formula & space group & case & functional & remark & Si-29 contact hyperfine constant [MHz] & axial spin-dipolar term b of the ²⁹Si A-tensor (A∥ = a$_{iso}$ + 2b) [MHz] \\
\hline
diamond cubic silicon & Fd$\bar{3}$m, no. 227 & Al–Pt complex (AlSi–PtSi), charge 0, spin 1/2, about C1 symmetry, nucleus: Si with 3 Si at 2.34 to 2.36 Å and 1 Pt at 2.35 Å, with the most spin & r²SCAN on HSE06 geometries & the isotropic part lacks core polarization & -68.1 & -23.7 \\